Simulation summary

- bare wurtzite ZnO(10$\bar{1}$0) surface, surface Zn atom (bonded to 3 O, and to O of the adsorbate; level with the adsorbate-free surface's top heavy atom) beside reacted acetic acid (split into C2H3O2 (on Zn) and H (on O)), coverage 0.75 per nm²: HSE06 ΔSCF on r²SCAN+rVV10 geometries (remark: other products may be lower) Zn 2p3/2 CLS relative to the substrate component 0.61 eV